Simulation summary

## Ca2Rh2GaSn3 (space group Cm)
r²SCAN results
density of states at the Fermi level with spin-orbit coupling: 0.40 per eV per atom

## AgPd2AuO4 (space group P2/m)
r²SCAN results
density of states at the Fermi level with spin-orbit coupling: 0.07 per eV per atom

## Zr6RhTe2 (space group P-62m)
r²SCAN results
density of states at the Fermi level with spin-orbit coupling: 0.60 per eV per atom

## ScMgSn (space group P63/mmc)
r²SCAN results
density of states at the Fermi level with spin-orbit coupling: 0.41 per eV per atom

## Ba2Cu2SbAs (space group P-6m2)
r2SCAN+rVV10 results
density of states at the Fermi level with spin-orbit coupling: 0.12 per eV per atom

## Ba2Pt4AuSn3 (space group P-4m2)
r²SCAN results
density of states at the Fermi level with spin-orbit coupling: 0.50 per eV per atom

## La2CoSn4 (space group Amm2)
r²SCAN results
density of states at the Fermi level with spin-orbit coupling: 0.41 per eV per atom

## CoIr2Al3 (space group P4/mmm)
r²SCAN results
density of states at the Fermi level with spin-orbit coupling: 0.16 per eV per atom
E_coh (SOC): 5.56 eV per atom

## Cu2Au4AlSb (space group R-3m)
r²SCAN results
density of states at the Fermi level with spin-orbit coupling: 0.32 per eV per atom

## PtAu (space group R-3m)
r²SCAN results
density of states at the Fermi level with spin-orbit coupling: 0.70 per eV per atom

## Hf3ZrIn2C2 (space group P3m1)
r²SCAN results
density of states at the Fermi level with spin-orbit coupling: 0.24 per eV per atom

## Fe4Rh4Pt5 (space group I4/m)
r²SCAN results
density of states at the Fermi level with spin-orbit coupling: 0.77 per eV per atom
E_coh (SOC): 5.22 eV per atom